clean W(110) surface after addition of 7.1 Cl/nm², recoil ejection of WCl2 from the surface, kick along the outward normal to the group WCl2 as a whole with ligands that it shared with its neighbours, which has 10 W-W and 4 Cl-W bonds to the surface and whose W lies 1.93 Å below the highest atom, 0.85 nm² cell at 0 K
functional: PBEsol on r2SCAN geometries
remark: the same calculation in r2SCAN missed its lab check on differences between elements' cohesive energies
neutral WCl2 removal energy at frozen geometry: 13.63 eV

solid Fe(phen)2(CNS)2, molecular crystal, space group Pbcn, 4 formula units per primitive cell
functional: PBE0-D4//rev-vdW-DF2
remark: the same calculation in rev-vdW-DF2 missed its lab check on differences between like compounds
static sublimation energy without vibrational contributions: 286.9 kJ mol⁻¹
approximate solid-to-gas enthalpy change at 298 K (static energy change − 2RT): 281.9 kJ mol⁻¹
D4 vdW part of the vibrationless sublimation energy: 217.4 kJ mol⁻¹

a free-standing (101) film of 8 cation layers cut from polar orthorhombic (Pca21) HfO2, polar axis c, with 1 × (NH2⁻ added on the positive face and H⁺ added on the negative face) per 36 Å² cell
functional: one-shot HSE06 on r2SCAN+rVV10 orbitals and geometries
remark: not checked against measurements; the bare film is only metastable
total-energy change per pair of compensating surface charges, relative to the bare film, with NH3 consumed (negative if favored): -2.432 eV

RuSi (Pm-3m), Fe on Si's site, rich limits set by the pure elements or spontaneous vacancies, ignoring other compounds
functional: PBEsol on r2SCAN geometries
remark: not checked against measurements
solution energy of Fe under Ru-rich conditions, relative to bulk Fe: 0.38 eV
solution energy of Fe under Si-rich conditions, relative to bulk Fe: 1.30 eV

amorphous In-Ga-Zn oxide (In:Ga:Zn = 1:2:1), O atom (bonded to 2 In and 2 Ga at 1.83 to 2.59 Å), defect-free, quenched sample 5
functional: r²SCAN
remark: such values missed their lab check; a learned potential made the glass
nuclear quadrupole coupling constant C_Q of ¹⁷O: 3.29 MHz
asymmetry parameter η of the electric field gradient tensor: 0.89

IGZO (InGaZnO4) (#10), N–vacancy defect pair (N(O)–Vac(Zn)), ordered cation arrangement, at the O site with 2 Ga and 2 Zn nearest neighbours, mean distance 1.99 Å, net magnetization 1 μB in charge state +2 and 2 μB in charge state +1, metastable structure in charge state +2
functional: r²SCAN
remark: the same atoms are lower as another defect; from an extrapolated curve; such values missed their lab check
Franck–Condon relaxation energy in charge state +2 after a vertical transition from charge state +1: 0.95 eV
Huang–Rhys factor on the q = +2 potential energy surface, starting from the q = +1 structure: 38

the gas-phase dissociative electron attachment e⁻ + Zr(NHtBu)(OMe)3 → Zr(NHtBu)(OMe)2⁻ + OCH3
functional: PBE0-D3(BJ)//ωB97X-D3(BJ)
remark: not checked against measurements
thermochemical onset at 0 K: 4.49 eV

SiH2Cl2* → SiHCl2* + H* step on Si-terminated NbSi2(10-12) at a N(CH3)2 precoverage of 3.9 nm⁻², cell cross-section 1.53 nm^2
functional: r2SCAN+rVV10//rev-vdW-DF2
remark: the same calculation in rev-vdW-DF2 missed its lab check on clean surfaces' barriers; the surface itself rearranges; the layer rearranges into a higher form than its reference, and a lower one may exist; getting through the layer probably has a higher barrier; it binds differently on the clean surface
ΔEa,app (covered − clean), with gas-phase reference states: 0.66 eV

cubic indium phosphide (#216), Ge substitutional on P (Ge(P)), charge 0, spin 1/2, about C1 symmetry, nucleus: In with 3 P at 2.56 to 2.57 Å and 1 Ge at 2.57 Å, 2.57 Å from the atom with the most spin
functional: HSE
remark: sensitive to the k-mesh
atomic spin population (Voronoi partitioning): -0.002 electrons
s-orbital spin population in the atom's PAW sphere: -0.004 electrons
p-orbital spin population in the atom's PAW sphere: -0.007 electrons
integrated d spin density inside the atomic PAW sphere: 0.007 electrons

rutile TiO2 supercell (16 formula units) containing 1 interstitial H plus 1 Nd substituting for Ti, minimum-energy configuration among those examined, no residual stress, sp. gr. P1, rutile parent-cell axes (a ≤ b)
functional: GGA-PBEsol
remark: the same calculation in PBEsol on the r2SCAN+rVV10 structure missed its lab check; the rutile cell is partly reconstructed; the rutile cell can't hold a distortion that may lower it
high-frequency dielectric constant along a: 6.78
ε∞ along b: 6.74
optical dielectric constant along the c axis: 7.86

diamond(111), with one H on each top C atom, after adsorbing 1.1 HCl per nm², removal of one surface atom as CCl(g), 0.88 nm^2 surface supercell
functional: HSE06//r2SCAN+rVV10
remark: not checked against measurements; a rebuilt layer, which a real surface needn't reach; an upper bound
energy cost of removal at the easiest site found, with any ligands abstracted from the surface: 10.16 eV

YF3 (010) surface, reaction Y(OCH3)* + F* + CH3OH(g) → Y(OCH3)2* + HF(g) at a top Y atom (originally bonded to 8 F), 1.66 nm^2 surface supercell
functional: rev-vdW-DF2//r2SCAN+rVV10
remark: not checked against measurements
energy change on ligand uptake: 0.49 eV

hydroxylated tetragonal SrTiO3(001), SrO-ended, with 3.3 OH that bridge two Sr and 3.3 lattice OH per nm², etch step *Ti + *OH + HF(g) + NH3(g) → *Ti-F + H2O(g) + NH3(g) (HF turning OH into H2O, with NH3 as the proton's relay, with its F going to Ti), 1.21 nm² cell
functional: ωB97M-V//r2SCAN+rVV10
remark: not checked against measurements; a better way to the gas may need less; a higher saddle may lie on the way; the saddle covers only a later part of the step; the surface is metastable, as it has a lower form
overall activation barrier including product desorption (maximum energy increase from any state to a subsequent one): 2.44 eV

zinc-blende GaSb (F-43m), Si on Sb's site next to a vacancy of Sb, charge +2, Cs symmetry, local vibrational mode: the 2nd highest of 3
functional: RPBE at r2SCAN's lattice
harmonic vibrational frequency (64-site supercell, single k-point): 365 cm⁻¹

β-ZrF4(100) with one added ZrF4 unit, reaction Zr(CH3COO)* + 3 F* → ZrF3(CH3COO)(g) at the added Zr atom (originally bonded to 6 F), 1.54 nm² cell
functional: r2SCAN+rVV10
remark: not checked against measurements
desorption energy (E_des) of the etch product: 2.74 eV

thermal ALD of TiN on N/Ti-terminated TiN(100) from Ti(N(CH3)2)3Cp, then NH3, doses: 10 Pa for 2 s then 100 Pa for 10 s, with 5 s purges
functional: a mean-field microkinetic model on r2SCAN+rVV10//rev-vdW-DF2 (worse than guessing on published processes)
remark: this model missed its lab check; the model lacks some of a nitride's states, so a lack of growth may be false; growth from the precursor alone may be false; the model has no sink for the precursor's carbon, so any that stays limits growth; self-limited growth
net areal density of N atoms added per cycle at 400 °C: 1.4 atoms/nm²
net areal density of Ti atoms added per cycle at 400 °C: 1.4 atoms/nm²

hydroxylated h-La2O3(0001) slab carrying 10.0 OH groups per nm², band of the bend of OH bonded to three La (the higher in wavenumber of 2 such; one mode per cell) at the reacting site before the step O-H* + SiMe3(NMe2) → O-SiMe3* + HNMe2, supercell cross-section 1.2 nm²
functional: rev-vdW-DF2
remark: not checked against measurements; one of several forms of this termination
surface-normal component of the infrared intensity per cell: 0.5 km/mol

gaseous GaH3(CO), name: carbonyltrihydridogallium
functional: binary-encounter-Bethe (BEB) theory on G0W0 levels//ωB97X-D3(BJ)
remark: not checked against measurements
total electron-impact ionization cross section at 100 eV: 7.14 Å²
total electron-impact ionization cross section at 200 eV: 5.97 Å²
total electron-impact ionization cross section at 500 eV: 3.80 Å²
total electron-impact ionization cross section at 1000 eV: 2.42 Å²

wet-etch step in which aqueous OH⁻ breaks the Ge-Si bond of the SiGe cluster model Ge(SiH3)(OH)2-SiH3, +1 explicit H2O, [etchant] = 1 M, associative route
functional: LC-ωPBE-D3(BJ)/SMD//B3LYP-D4
remark: this method missed its lab check; with so few waters the barrier may be far off; ωB97M-V's barriers for Ge and SiGe are far above those from measured etch rates
free energy of activation ΔG_act (25 °C, max. rise from reactants or any prior minimum): 72.4 kJ mol⁻¹
log10 k (Eyring, per bond, k in s⁻¹, 25 °C, 1 M etchant): 0.1

zinc oxide (ZnO) (#186), B4 structure, stretched in the [0001] direction, other stresses relaxed to a constant 2 GPa hydrostatic tension, stress and strain as increments from the hydrostatic state
functional: r²SCAN
length of the most stretched Zn–O bond at 0% tensile strain: 1.991 Å
length of the most stretched Zn–O bond at 1% tensile strain: 1.993 Å
length of the most stretched Zn–O bond at 2.5% tensile strain: 2.000 Å
length of the most stretched Zn–O bond at 5% tensile strain: 2.013 Å
length of the most stretched Zn–O bond at 7.5% tensile strain: 2.033 Å
length of the most stretched Zn–O bond at 10% tensile strain: 2.061 Å

initial complex of TiH2F2 with AlH3 on the gas-phase ligand-exchange pathway to TiH3F + AlH2F, multiplicity: singlet
functional: ωB97X-D3(BJ)
r_Al–F (bond formed during the reaction): 3.82 Å
Mayer bond order of the Al–F bond formed in the reaction: 0.00

pristine InAs(110), C atom (in CH3; bonded to 3 H, and to In of the surface) of the adsorbed product of the step AlMe3 → AlMe2* + Me*, surface coverage 0.64 nm⁻²
functional: r2SCAN ΔSCF on r2SCAN+rVV10 geometries
remark: not checked against measurements; the product may have lower forms
C 1s BE shift from the vapor-phase AlMe3 value for C with bonds to 3 H and Al: -1.75 eV
initial-state component of the C 1s chemical shift with respect to C with one Al and 3 H neighbours in trimethylaluminium vapour: 0.66 eV
screening contribution to the C 1s CLS relative to gas-phase trimethylaluminum (C bonded to 3 H and Al): -2.41 eV

gaseous CuCl(vtms), name: chloro(vinyltrimethylsilane)copper
functional: binary-encounter-Bethe (BEB) theory on G0W0 levels//ωB97X-D3(BJ)
remark: not checked against measurements
total electron-impact ionization cross section at 10 eV: 0.111 Å²
total electron-impact ionization cross section at 12 eV: 0.855 Å²
total electron-impact ionization cross section at 15 eV: 2.76 Å²
total electron-impact ionization cross section at 20 eV: 7.42 Å²
total electron-impact ionization cross section at 30 eV: 14.6 Å²
total electron-impact ionization cross section at 50 eV: 21.0 Å²

MgZn3Se4 (#215), Al substitutional on Mg (Al(Mg)), ordered compound, μi set to the pure elements
functional: rev-vdW-DF2 with HSE06 band edges
remark: not checked against measurements
midgap formation energy: 0.48 eV
stable charge state q at midgap EF: 1 e

amorphous In-Ga-Zn oxide (In:Ga:Zn = 3:2:1), In atom (bonded to 5 O; 3.91 Å from the defect) at an O vacancy holding one H (charge -1; as H on metal; the missing O was bonded to 1 In and 2 Ga; nearest metals Ga at 1.8 Å, In at 2.4 Å, Ga at 2.8 Å, In at 3.4 Å and Ga at 3.5 Å)
functional: HSE06 on r2SCAN geometries
remark: such values missed their lab check, which had only other elements; a learned potential made the glass; it may ionize in a larger cell; metals trap two of the electrons, and in HSE06 such forms are almost never as stable as charge +1
¹¹⁵In quadrupolar coupling constant C_Q: 254 MHz

Mo(110) with half a monolayer of O adsorbed at three-fold hollows in a (2×1) pattern, Cl atom (in Cl4W; bonded to W, and to 2 Mo of the surface) of reacted WCl5 (split into Cl4W (on Mo and O) and Cl (on Mo)), surface coverage 0.89 nm⁻²
functional: r2SCAN ΔSCF on r2SCAN+rVV10 geometries
remark: not checked against measurements; other products may be lower
Cl 2p3/2 binding energy shift relative to Cl bonded to H in gas-phase HCl (work function of the adsorbate-free surface added): -3.29 eV
Cl 2p3/2 BE shift, initial-state part (adsorbate-free surface WF added, reference: Cl bonded to H in gas-phase HCl): 0.98 eV
electronic relaxation part of the work-function-corrected chlorine 2p3/2 XPS shift vs. Cl attached to H in HCl vapour (Φ of the adsorbate-free surface added): -4.27 eV

LiF (100) surface, ligand transfer F* + AlCl3 → Cl* + AlFCl2, which hands Cl to a top Li atom (originally bonded to 5 F), 1.18 nm^2 surface supercell
functional: RPBE//r2SCAN+rVV10
remark: not checked against measurements
E_ads before reaction (negative = bound): -0.93 eV
overall reaction energy, separated reactants to separated products: 0.24 eV
reaction energy from the separated reactants to the adsorbed products, before desorption: -0.57 eV
energy to desorb the gaseous product: 0.80 eV

aqueous reaction HOOCCOOH + Zr(OH)3(OZr(OH)3) → Zr(OH)3(OC(O)(C(O)(OH))) + Zr(OH)4, undissociated species, c = 1 mol/L, pure H2O as implicit solvent only
functional: ωB97M-V/SMD//B3LYP-D4
remark: checked against only a few measurements
change in Gibbs energy on reaction at 25 °C: -3.6 kJ mol⁻¹
ΔE_elec of reaction: 9.2 kJ mol⁻¹

wurtzite gallium nitride (#186), Mn–vacancy defect pair (Mn(Ga)–Vac(Ga)), charge +1, spin 2, about C1 symmetry, nucleus: Ga with 4 N at 1.93 to 1.95 Å, 5.17 Å from the atom with the most spin
functional: PBEsol on HSE06 geometries
remark: a state with opposed spins is lower; the ground state is unsure
⁶⁹Ga quadrupole coupling constant: 8.77 MHz
atomic spin population (Voronoi partitioning): 0.000 electrons

V_O in a-In-W-O (In:W = 14:1), average of 8 O sites with 3 nearest-neighbor In
functional: HSE
remark: a learned potential made the glass; not checked against measurements
smallest single-jump barrier for the vacancy to move, charge +2: 0.57 eV

amorphous Ga-Zn oxide (Ga:Zn = 1:5), O atom (bonded to 1 Ga and 3 Zn; 3.73 Å from the defect) at an O vacancy with one H 2.6 Å away (charge -1; as H on metal; the missing O was bonded to 1 Ga and 2 Zn; the metals nearest to the vacant site are Zn at 1.4 Å, Zn at 1.5 Å, Zn at 1.8 Å, Ga at 2.5 Å and Zn at 2.9 Å)
functional: LAK on r2SCAN geometries
remark: such values missed their lab check; a learned potential made the glass; it may ionize in a larger cell; metals trap two of the electrons, and in HSE06 such forms are almost never as stable as charge +1
nuclear quadrupole coupling constant C_Q of ¹⁷O: 2.80 MHz

Mg at the [001] Σ13 (510) symmetric tilt grain boundary in fcc Al, solute coverage of one atom per 1.22 nm²
functional: r²SCAN
remark: not checked against measurements
free-surface segregation energy, ΔE_seg^FS, relative to substitutional solute in bulk Al, for the lowest-energy site on either fracture surface (negative = segregation favored): -0.39 eV